DFT results

- a-HfO$_2$ with a surface OH coverage of 6.7 per nm², reaction [C4H10O3Si]H* + Hf(NMe2)4 → [C4H10O3Si]Hf(NMe2)3* + HNMe2 (Hf(NMe2)4 = tetrakis(dimethylamido)hafnium) at a full inhibitor layer of butyltrihydroxysilane (bound by Si(nBu)(OH)3 + OH* → SiC4H11O3* + H2O; 4.2 per nm²), 1.19 nm² periodic slab model: ωB97M-V//r2SCAN+rVV10 (remark: not checked against measurements; one patch of a glass that a learned potential made; the reference layer relaxed to a lower form) saddle-point energy relative to the isolated reactants -0.62 eV, E$_{TS}$ − E$_{IS}$, with the adsorbed state as initial state (IS) 0.21 eV, reaction energy from the separated reactants to the adsorbed products -1.62 eV, ΔE, separated reactants → separated products -1.19 eV
- bare W(110) surface, reaction [C6H5O3P]H* + HfCl4 → [C6H5O3P]HfCl3* + HCl at a full inhibitor layer of phenylphosphonic acid (bound by PhPO3H2 → PC6H6O3* + ½ H2; 2.0 per nm²), 1.48 nm² periodic slab model: optB88-vdW//r2SCAN+rVV10 (remark: not checked against measurements) saddle-point energy relative to the isolated reactants -0.67 eV, E$_{TS}$ − E$_{IS}$, with the adsorbed state as initial state (IS) 0.66 eV, reaction energy from the separated reactants to the adsorbed products -0.78 eV, ΔE, separated reactants → separated products -0.32 eV
- bare Cu(111) surface, reaction Ru(chd)(CO)3 → Ru(CO)3* + chd* (Ru(chd)(CO)3 = tricarbonyl(1,3-cyclohexadiene)ruthenium) at a full inhibitor layer of butanethiol (bound by BuSH → C4H9S* + ½ H2; 6.1 per nm²), 1.48 nm² periodic slab model: optB88-vdW//r2SCAN+rVV10 (remark: not checked against measurements; a surface atom is drawn up, over an unknown barrier; its electronic state is in doubt; the top may be a constrained point on the way into the layer) saddle-point energy relative to the isolated reactants 2.90 eV, ΔE$_{TS}$ = E$_{TS}$(with inhibitor) − E$_{TS}$(without inhibitor), best site on each surface 3.52 eV
- bare Ru(0001) surface, reaction Ru(tmm)(CO)3 → C7H5O3Ru* + H* (by C-H scission; Ru(tmm)(CO)3 = tricarbonyl(trimethylenemethane)ruthenium) at a full inhibitor layer of acetone (bound by acetone → C3H5O* + ½ H2; 4.4 per nm²), less one molecule per cell,, 1.57 nm² periodic slab model: optB88-vdW//r2SCAN+rVV10 (remark: not checked against measurements; a lower path may exist; an unconfirmed saddle; the inhibitors move aside, over an unknown barrier) saddle-point energy relative to the isolated reactants 0.03 eV, E$_{TS}$ − E$_{IS}$, with the adsorbed state as initial state (IS) 0.98 eV, ΔE$_{TS}$ = E$_{TS}$(with inhibitor) − E$_{TS}$(without inhibitor), best site on each surface 2.75 eV
- bare (100) face of TiN, reaction NiCp2 → Ni(C5H5)* + C5H5* (NiCp2 = bis(cyclopentadienyl)nickel) at a full inhibitor layer of butanethiol (bound by BuSH → C4H9S* + ½ H2; 5.6 per nm²), 1.78 nm² periodic slab model: r2SCAN+rVV10 (remark: not checked against measurements; from a constrained structure, not a true saddle; the inhibitors move aside, over an unknown barrier; the reference layer relaxed to a lower form) saddle-point energy relative to the isolated reactants 6.35 eV, E$_{TS}$ − E$_{IS}$, with the adsorbed state as initial state (IS) 6.75 eV, ΔE$_{TS}$ = E$_{TS}$(with inhibitor) − E$_{TS}$(without inhibitor), best site on each surface 7.75 eV
- amorphous SiO2 with 4.1 OH per nm², reaction [C7H5O2]* + MoO2Cl2 → Cl* + [C7H5O2]MoO2Cl at a full inhibitor layer of benzoic acid (bound by PhCOOH + OH* → C7H5O2* + H2O; 3.4 per nm²), less one molecule per cell,, 1.45 nm² cell: r2SCAN+rVV10 (remark: not checked against measurements; a higher saddle may lie on the way; from a constrained structure, not a true saddle; one patch of a glass that a learned potential made; the slab has a lower form) saddle-point energy relative to the isolated reactants 0.31 eV, E$_{TS}$ − E$_{IS}$, with the adsorbed state as initial state (IS) 1.26 eV